Crystal; Symmetry; Case; Functional; Remark; Result
elementary step Ta(HF)(NH)(ad) → Ta(NH)(ad) + HF(ad) on ε-TaN(101̄1) terminated by N atoms; -; -; harmonic transition-state theory on optB88-vdW//rev-vdW-DF2; "the same calculation in rev-vdW-DF2 missed its lab check on barriers; freeing the products takes more than this barrier; a reactant or product has no intact minimum; further bonds break past the saddle"; "log10 k_fwd (s⁻¹) at 200 °C 11.5; log10 k_fwd (s⁻¹) at 300 °C 11.7; log10 k_fwd (s⁻¹) at 400 °C 11.9"
SiF2I adsorbed on Si/Ti-terminated Ti5Si3(0001); -; -; rev-vdW-DF2; "the program warned about an electronic state; some starts fell apart, so it may be short-lived"; "q_Bader(ads) -0.84 e; ΔΦ upon adsorption (1 adsorbate per 1.44 nm²) 0.13 eV; highest harmonic vibrational frequency of the adsorbate 750 1/cm"
NiSi; Pnma; MnP-type structure, axes b < a < c, in hydrostatic tension; r2SCAN; -; minimum phonon frequency over q-points commensurate with a small supercell at an average linear strain of 6% (excluding acoustic modes at Γ, imaginary given as negative) 2.70 THz
amorphous InGaZnO_x (In/Ga/Zn molar ratio 1/2/1); -; "Ga atom (neighbours O at 1.90, 1.91, 1.94 and 2.12 Å; H at 1.58 Å; nearest metal Zn at 2.90 Å; 1.58 Å from the defect) at an O vacancy with one H 3.5 Å away (charge -1; as H on metal; the missing O was bonded to 1 In and 2 Ga; the metals nearest to the vacant site are In at 1.5 Å, Ga at 1.7 Å, In at 2.6 Å, Ga at 2.9 Å and Ga at 3.2 Å)"; r2SCAN ΔSCF; "not checked against measurements; a learned potential made the glass; metals trap two of the electrons, and in HSE06 such forms are almost never as stable as charge +1; without the cell's charged background, about 0.2 eV higher per unit of positive charge"; Ga 2p core-level shift (CLS) from the mean Ga binding energy in the pristine film -0.77 eV
amorphous indium gallium oxide with an atomic In:Ga ratio of 2:1; -; O atom (bonded to 2 In and 1 Ga at 1.84 to 2.10 Å), defect-free, quenched sample 4; r2SCAN; "such values missed their lab check; a learned potential made the glass"; "nuclear quadrupole coupling constant C_Q of ¹⁷O 6.08 MHz; asymmetry parameter η of the electric field gradient tensor 0.76"
amorphous InGaZn₄O₇ with an amorphous HfO₂ overlayer; -; "O vacancy with added F (charge +1; 1.8 Å into the amorphous HfO2 from the interface; nearest its centre are F at 0.0 Å, Hf at 2.2 Å and Hf at 2.2 Å) in a stack"; PBEsol on HSE06 geometries; "atoms' shifts narrowly missed their lab check; one small model of the interface"; "defect-induced ΔE_B(Hf 4f) (initial state, one atom 2.2 Å from the defect center, lower of 2 distinct values there) 0.26 eV; defect-induced chemical shift of the hafnium 4f binding energy (initial state, one atom, higher-valued of 2 environments at 2.2 Å from the defect centre) 0.43 eV; initial-state shift in the 4f binding energy of one hafnium atom caused by the defect centered 2.4 Å away 0.29 eV; defect-induced ΔE_B(O 1s) (initial state, one atom 2.4 Å from the defect center, lower of 2 distinct values there) 0.16 eV; defect-induced chemical shift of the oxygen 1s binding energy (initial state, one atom, higher-valued of 2 environments at 2.4 Å from the defect centre) 0.23 eV; defect-induced ΔE_B(O 1s) (initial state, one atom 2.6 Å from the defect center, lower of 2 distinct values there) 0.14 eV"
HfZrO₄; Pc; nitrogen-aluminum pair (N_O–Al_Hf), polar orthorhombic phase, Hf and Zr in alternate (001) planes, charge +1, spin 1/2, on the O site with 2 Hf and 1 Zr at a mean 2.11 Å, about C1 symmetry, nucleus: Zr with 6 O at 2.03 to 2.22 Å and 1 N at 2.36 Å, 2.36 Å from the atom with the most spin; r2SCAN on HSE06 geometries; -; "quadrupole interaction constant eQV_zz/h for zirconium-91 -30.0 MHz; net spin within the atom's Voronoi cell -0.011 electrons"
orthorhombic Sb2Se3; Pnma; Ta on Sb's site, on the 4c site with 5 Se neighbours at a mean 2.84 Å; r2SCAN+rVV10; this charge state isn't settled; "shortest Ta–Se bond length, q = +2 2.35 Å; off-center displacement of Ta (charge state +2) 0.62 Å; shortest Ta–Se bond length, q = +1 2.56 Å; off-center displacement of Ta (charge state +1) 0.29 Å; shortest Ta–Se bond length, q = -2 2.36 Å; off-center displacement of Ta (charge state -2) 0.69 Å"
adsorbate-free Co(0001); -; "surface Co atom (bonded to 9 Co, and to In of the adsorbate; level with the adsorbate-free surface's top heavy atom; one of 2 alike) beside reacted InCl3 (split into In (on Co) and 3 × Cl (on Co)), coverage 1.19 per nm²"; r2SCAN ΔSCF on r2SCAN+rVV10 geometries; "its lab check passed, but had no case like this; its calibration, in a metal, may not carry over; other products may be lower; about the mean of a spin-split line"; binding energy of the Co 2p3/2 photoemission line (zero at the Fermi level, calibrated using one measured line) 778.36 eV
α-Al₂O₃; R3̄c; nickel interstitial (Niᵢ), net spin 1 μB at charge +1 and 0 μB at charge 0; DD-r2SCAN; "one vibration describes it poorly; the carrier changes its orbital on the way; from an extrapolated curve; such barriers missed their lab check, and real ones can be far lower"; classical electron trapping barrier from configuration-coordinate potential energy curves, defect charge +1 before capture 0.01 eV
beta-Si₃N₄; -; silicon-site technetium (Tc_Si), net spin 2 μB at charge -3 and 3 μB at charge -4, in a metastable form at charge -3; r2SCAN; "one charge is never the lowest (negative U); an unsure charge correction; this method missed its lab check"; "(−4/−3) level relative to the valence band maximum 3.23 eV; (−4/−3) level's depth below the conduction band minimum 1.75 eV"
amorphous InGaZnO₄ with an amorphous SiO₂ overlayer; -; "W on Ga's site with added H (charge +4; 6.8 Å into the amorphous InGaZnO4 from the interface; nearest its centre are O at 1.1 Å, H at 1.6 Å and W at 1.6 Å) in a stack"; PBEsol on HSE06 geometries; "atoms' shifts narrowly missed their lab check; one small model of the interface; includes a wider rearrangement of the stack; an unsure alignment"; "initial-state shift in the 3d binding energy of one indium atom caused by the defect centered 2.7 Å away 0.84 eV; initial-state shift in the 3d binding energy of one indium atom caused by the defect centered 2.9 Å away 0.96 eV; initial-state shift in the 1s binding energy of one oxygen atom caused by the defect centered 2.9 Å away 0.72 eV; initial-state shift in the 2p binding energy of one zinc atom caused by the defect centered 3.2 Å away 0.66 eV; initial-state shift in the 1s binding energy of one oxygen atom caused by the defect centered 3.3 Å away 1.90 eV; initial-state shift in the 1s binding energy of one oxygen atom caused by the defect centered 3.4 Å away 0.96 eV"
rhombohedral perovskite LaAlO₃; -; vacancy-silicon pair (V_O–Si_Al), in its lowest form at each charge; HSE06; "rough, as the host's stress is far from linear; not checked against measurements"; "Ω_rel for q = +1 with E_F at the valence-band maximum -4.9 Å3; relaxation volume at charge +1, Fermi level at the bottom of the conduction band -6.4 Å3; strain derivative of the defect formation energy, dE_f/dε, for biaxial tension in the (001) plane, q = +1, E_F at the VBM 114 meV/%; dE_f/dε for uniaxial stress ∥ [100] (ε > 0 in tension, q = +1, E_F = E_VBM, min. over orientations) -12 meV/%; formation energy change per unit tensile strain under [100] uniaxial stress, highest value over orientations, q = +1, E_F at the valence band maximum 45 meV/%"
Ni(tmeda)Cl2 adsorbed on Al/Ni-terminated NiAl(110) precovered with 3.0 CH3CH(CH2)CH3 per nm²; -; 1.64 nm² cell, tmeda: tetramethylethylenediamine; rev-vdW-DF2; this method missed its lab check on clean surfaces; "adsorption energy E_ads (negative = bound) -1.24 eV; ΔΔE_ads vs. clean surface (positive = weaker binding) 0.37 eV"
elementary step Co(CO)₃(NO)* ⟶ Co(CO)₃* + NO* on CoSi₂(111) (Si termination) precovered with 2.7 N(CH₃)₂/nm²; -; 1.12 nm² cell; r2SCAN+rVV10//rev-vdW-DF2; "the same calculation in rev-vdW-DF2 missed its lab check on clean surfaces' barriers; any barrier to entering the layer is left out; DFT didn't follow the whole path"; transition-state energy relative to the gas-phase reactant -0.43 eV
zinc-blende BP; -; potassium interstitial (Kᵢ); HSE06; this charge state isn't settled; "shortest K–B bond length, q = +1 2.32 Å; shortest K–P bond length, q = -1 2.46 Å"
gaseous MnCp(CO)2(PH3); -; name: dicarbonyl(cyclopentadienyl)(phosphine)manganese; ωB97M-V//ωB97X-D3(BJ); not checked against measurements; anion vertical detachment energy (anion consists of loosely bound fragments) 1.65 eV
wurtzite GaN; P6₃mc; calcium-aluminum pair (Ca_Ga–Al_Ga), charge +1, spin 1, about C1 symmetry, nucleus: Ga with 4 N at 1.91 to 1.98 Å, 4.07 Å from the atom with the most spin; HSE06; the isotropic part lacks core polarization; "isotropic hf interaction constant a of ⁶⁹Ga -42.8 MHz; b(⁶⁹Ga) (axial hf term, A∥ = a + 2b) 0.94 MHz"
bare InAs(110); -; "C atom (in CH3O; bonded to 3 H and O) of the adsorbed product of the step MeOH → OMe* + H* (MeOH dissociates at a bond to H), coverage 0.64 per nm²"; r2SCAN+rVV10; the product may have lower forms; "carbon–hydrogen bond length 1.10 Å; carbon–oxygen bond length 1.41 Å; height h above the top non-H atom of the adsorbate-free slab 2.3 Å"
the reaction Rh(EtCp)(cod)* → Rh(EtCp)* + cod* on Rh(211) precovered with 7.9 O per nm²; -; 1.78 nm² cell, cod: 1,5-cyclooctadiene; optB88-vdW//rev-vdW-DF2; "the same calculation in rev-vdW-DF2 missed its lab check on clean surfaces' barriers; the layer rearranges into a higher form than its reference, and a lower one may exist; the clean surface was searched harder than the layer; DFT didn't follow the whole path; it binds differently on the clean surface; the clean surface's value is doubtful"; coverage-induced shift of the transition-state energy from its clean-surface value, both relative to the gas phase 2.52 eV
zinc-blende GaAs; F-43m; Co on Ga's site, charge -1, spin 3/2, about Td symmetry, nucleus: Co with 4 As at 2.42 Å, part of the defect and with the most spin; HSE06; not checked against measurements; C_Q(⁵⁹Co) 0.00 MHz
rock-salt MgO; -; hydrogen-sodium pair (Hᵢ–Na_Mg), charge -1, spin 1/2, about C3v symmetry, nucleus: Mg with 1 H at 1.86 Å and 6 O at 2.09 to 2.19 Å, 1.86 Å from the atom with the most spin, mean of 3 alike; HSE06; "this charge is never the stable one; the isotropic part lacks core polarization"; "²⁵Mg A-tensor eigenvalue closest to zero 0.49 MHz; ²⁵Mg A-tensor eigenvalue ranked second by absolute value 2.99 MHz; ²⁵Mg HFC principal component A_ii (largest in magnitude) 2.99 MHz"
In-doped MgZnO₂ (Pmc2₁), 6.25% In_Zn, 1.3×10²¹ cm⁻³; -; ordered alloy, periodic array of neutral dopants, at the undoped r2SCAN lattice, no spin-orbit coupling; r2SCAN; the same calculation in HSE06 missed its lab check; "calculated ΔE_g (undoped host, same electron density, jellium background) -0.030 eV; optical bandgap increase of the undoped host with as many excess electrons in a homogeneous neutralizing background 1.085 eV; m*_opt (undoped host + jellium, same electron concentration) 0.505 mₑ; bare plasma energy of the jellium-doped host at the same electron density 1.90 eV"
aqueous Ga–As oxidation reaction between H₂O₂ and the Ga(OH)₂(H₂O)–AsH₂ molecular cluster model of GaAs; -; 3 further explicit waters, etchant at 1 mol/L, multistep oxidation; ωB97M-V/SMD//B3LYP-D4; "this method missed its lab check; B3LYP-D4 and ωB97M-V disagree, so the saddle may be misplaced; probably too high, as this functional overestimates saddles with a long O-O bond; the metal has fewer neighbors than in many solids, so may react far more easily than its film; the metal may hold too few waters; ωB97M-V's barriers on metals are below measured ones"; log10 of the pseudo-first-order Eyring rate constant per bond in s⁻¹ at 25 °C and 1 mol/L etchant -8.3
Ni2Si; Pnma; Al migration by the interstitial mechanism, axes b < a < c; PBEsol on r2SCAN geometries; not checked against measurements; "E_m along [010] 1.31 eV; E_m in the (100) plane 1.55 eV; E_m (3D) 1.68 eV; solution energy at the highest saddle point, relative to bulk Al 4.37 eV"
the aqueous cleavage of the Si-Si bond of Si(OH)3-SiH2CH3 (a cluster model of carbon-doped silicon) by F⁻; -; 3 further explicit waters, etchant at 1 mol/L, associative path; ωB97M-V/C-PCM//B3LYP-D4; this method missed its lab check; "complexation free energy at 25 °C (reactant complex minus separated reactants) 8.1 kJ mol⁻¹; activation free energy from the separated reactants to the first transition state (Si–F bond formation) at 25 °C 40.1 kJ mol⁻¹; free-energy difference at 25 °C (first intermediate, an adduct, minus separated reactants) 26.6 kJ mol⁻¹; ΔG_TS2 (Si-Si breaking, T = 25 °C, relative to the free reactants) 64.6 kJ mol⁻¹; G(INT2) − G(separated reactants) at 25 °C (bond broken, new group on the center) 39.6 kJ mol⁻¹; ΔG of the product complex vs. separated reactants (25 °C) -91.0 kJ mol⁻¹"
reaction H₂O* → OH* + H* on Ru(101̄5) precovered with 2.2 TMM per nm²; -; 1.35 nm² cell, tmm: trimethylenemethane; RPBE//rev-vdW-DF2; "the layer has a lower arrangement that the search missed; counts from the reactant's rearranged layer; the search may have missed a lower arrangement of the layer; any barrier to entering the layer is left out"; transition-state energy relative to the gas-phase reactant 0.65 eV
reaction CoCp2* → Co(cyclo[CCHCHCHCH])(Cp)* + H* on Co/Si-terminated CoSi(100) precovered with 6.4 Cl per nm²; -; 1.56 nm² cell; harmonic transition-state theory on rev-vdW-DF2; "this method missed its lab check on clean surfaces' barriers; any barrier to entering the layer is left out; may be too fast, as any rise to the separated fragments isn't counted"; log10 of the reactive sticking probability at 300 °C, assuming no blocking by the layer 0.0
4H-SiC; -; vacancy-phosphorus pair (V_C–P_Si), on the quasi-cubic site of C and the quasi-cubic site of Si, net spin 0 μB at charge +1 and 1 μB at charge 0, in a metastable form at charge +1; r2SCAN; such values missed their lab check; "lattice relaxation energy in charge state +1, starting from the relaxed structure of charge state 0 0.50 eV; Huang–Rhys factor on the q = +1 potential energy surface, starting from the q = 0 structure 12; effective phonon energy at charge +1, +1/0 configuration coordinate 37 meV; lattice relaxation energy in charge state 0, starting from the relaxed structure of charge state +1 0.48 eV; Huang–Rhys factor on the q = 0 potential energy surface, starting from the q = +1 structure 11; effective phonon energy at charge 0, +1/0 configuration coordinate 39 meV"
MoO2F2 adsorbed on Mo(110) precovered with 10.7 NH per nm²; -; 1.12 nm² cell; optB88-vdW//rev-vdW-DF2; "the same calculation in rev-vdW-DF2 missed its lab check on clean surfaces; the layer rearranges into a higher form than its reference, and a lower one may exist; it may split as it lands"; ΔΔE_ads vs. clean surface (positive = weaker binding) 1.34 eV
gaseous CoCp(C4H6)⁺; -; doublet, cation of: (butadiene)(cyclopentadienyl)cobalt; ωB97X-D3(BJ); -; "shortest distance from the central cobalt atom to a ligand carbon atom 2.042 Å; maximum Co–C distance (central atom to ligand) 2.128 Å; C4H6-Co-Cp angle 162 degrees"
amorphous InGaZnO_x (In/Ga/Zn molar ratio 2/1/3); -; defect-free; HSE06 on r2SCAN geometries; "such values missed their lab check; a learned potential made the glass"; "mean absolute ¹⁷O quadrupolar coupling constant C_Q averaged over 7 quenched samples 3.25 MHz; minimum over 7 quenched structures of the average absolute quadrupolar coupling C_Q for ¹⁷O 3.01 MHz; mean absolute C_Q(¹⁷O), max. of 7 quenched samples 3.35 MHz; 1σ quench-to-quench scatter of the mean absolute C_Q of ¹⁷O (7 quenched samples) 0.12 MHz; mean size of the quadrupole coupling C_Q of ⁶⁷Zn, mean over 7 quenched samples 21.8 MHz; minimum mean magnitude of the ⁶⁷Zn nuclear quadrupole coupling constant C_Q over 7 quenched samples 19.5 MHz"